Computed values

Rb2TiO3 in Cmcm; DFT (r2SCAN); E_hull 0.0 meV atom⁻¹; cohesive energy (E_coh) 5.07 eV per atom; density 4.23 g/cm³
CaY3Ir8 in #160; DFT (r2SCAN); mean Bader effective charge Q_B of Ca 1.35 e; mean Bader effective charge Q_B of Y 1.75 e; mean Bader effective charge Q_B of Ir -0.83 e
Mo2Pd6Pt in C2/m; DFT (r2SCAN); V_zz at the Mo nucleus -3.56 ×10²¹ V/m²; asymmetry parameter of the electric field gradient at Mo 0.73; absolute value of the nuclear quadrupole coupling constant of molybdenum 1.89 MHz; highest zero-field quadrupole resonance frequency of the Mo nuclei 0.523 MHz
Sc2S3 in C2/c; hybrid DFT (HSE06); theoretical bandgap 1.94 eV; vs experimental value: Sc2S3 (Fddd): band gap 2.8 eV
FrPbAs in #160; r2SCAN+rVV10; theoretical bandgap 0.67 eV
C18H10BrFNNiS10 in #1; r2SCAN+rVV10; bulk-to-shear modulus ratio 2.16; P-wave velocity V_P 3.17 km/s; transverse speed of sound 1.69 km/s; average acoustic velocity 1.89 km/s; Debye temperature (Θ_D) 232 K; minimum lattice thermal conductivity 0.62 W m-1 K-1
YRh2GeSi in P4/nmm; DFT (r2SCAN); nearest-neighbour bond length d(Rh–Si) 2.33 angstrom; nearest-neighbour bond length d(Rh–Ge) 2.47 angstrom; nearest-neighbour bond length d(Y–Rh) 3.12 angstrom
TiCoIrAl in #216; DFT (r2SCAN); ΔE_f -0.90 eV per atom
rubidium tellurite (Rb2TeO3) in #12; DFT (r2SCAN); V_zz at the Te nucleus -37.8 ×10²¹ V/m²; asymmetry parameter of the electric field gradient at Te 0.00
Ba2PtAu2 in #12; DFT (r2SCAN); ΔE_f -0.81 eV per atom
Sr4Rh2CuZn in P-6m2; r2SCAN+rVV10; ΔE_f -0.26 eV per atom
Hf2FePtBi2 in I-42d; DFT (r2SCAN); CBM effective mass 0.14 m0
V3C2 in #167; DFT (r2SCAN); density of electronic states at ε_F 0.71 per eV per atom
Ca8NiN2 in C2/m; DFT (r2SCAN); C44 12.4 GPa; C55 16.7 GPa; C66 9.9 GPa; C15 0.5 GPa; C25 2.2 GPa; C35 -2.4 GPa
Zr2ON2 in #1; DFT (r2SCAN); average QTAIM atomic volume of Zr 10.9 Å³; average QTAIM atomic volume of O 13.5 Å³; average QTAIM atomic volume of N 15.0 Å³
Ba6IrPt in #148, 193Ir Mössbauer spectrum; DFT (r2SCAN); δ(Ir) relative to metallic Ir 3.02 mm/s
C12H12NaO12Sm in #20; r2SCAN+rVV10; V_zz at the Na nucleus -0.74 ×10²¹ V/m²; asymmetry parameter of the electric field gradient at Na 0.27; absolute value of the nuclear quadrupole coupling constant of sodium 1.85 MHz; highest zero-field quadrupole resonance frequency of the Na nuclei 0.935 MHz
Rh3PdSn2 in Pmc21; DFT (r2SCAN); ΔE_f -0.42 eV per atom
H4N2SO2 in #43; r2SCAN+rVV10; electron effective mass along the a axis 0.51 m0; c-axis electron effective mass 0.54 m0; electron mass parallel to the b-axis 0.55 m0
Ti4MnFe in P4/mmm; DFT (r2SCAN); magnetisation μ_0M 0.29 T; spin polarization of the density of states at the Fermi level 0.0 %
C5H9N3O in #14; r2SCAN + SOC; VB spin splitting 0.00 meV; valence-band spin-splitting constant 0.00 eV Å; SOC-induced conduction-band spin splitting 0.00 meV; spin-splitting coefficient α_CB 0.00 eV Å
HfZrGe4 in #38; DFT (r2SCAN); mean atomic volume 18.0 A^3/atom
LaCu4Si2 in #65; DFT (r2SCAN); incompressibility 118 GPa
BaLaNi4Si2 in #187; DFT (r2SCAN); mean atomic volume 18.6 A^3/atom
Li7Mg in #225; DFT (r2SCAN); plasma frequency ω_p 6.22 eV; RMS Fermi velocity 8.01 ×10⁵ m/s; resistivity–mean free path product (ρλ) 11.3 ×10⁻¹⁶ Ω m²
Y9Mg5Ni4 in #123; DFT (r2SCAN); real permittivity ε′ at 633 nm -2.6; absorptive part ε_2 of the complex permittivity for 633 nm light 14
CaMg2Pd2Ge2 in #166; DFT (r2SCAN); CIELAB lightness L* 73; colour parameter a* 13; b* 13; CIELAB chroma C* 18
Hf3N in #182; DFT (r2SCAN); ε″ (interband, 0.5 eV) 30; ε″ (interband, 0.75 eV) 52; ε″ (interband, 1 eV) 38; ε″ (interband, 1.25 eV) 30; ε″ (interband, 1.5 eV) 25; ε″ (interband, 2 eV) 16
K4BrCl3 in #65; r2SCAN+rVV10; CBM effective mass 0.43 m0
Sc4As2TeSe in #10; DFT (r2SCAN); unscreened Drude plasma energy 3.82 eV; minimum Drude plasma frequency over polarization directions 3.05 eV; lowest bulk plasmon energy 17.44 eV; solar absorptivity of the opaque material 61 %; visible light transmittance of a 10 nm film 49 %; energy width ΔE of the hyperbolic window 0.20 eV
C2H12N6O8S2Zn in #122; r2SCAN + SOC; VB spin splitting 0.00 meV; SOC-induced conduction-band spin splitting 0.00 meV
VSe2 in C2/m; r2SCAN+rVV10; dip position in the reflection spectrum 450 nm; reflectance at the dip 31 %